{"compound": "Pd2PbSn3", "space_group": "R3m", "method": "PBEsol", "net spin moment [μB/atom]": 0.00}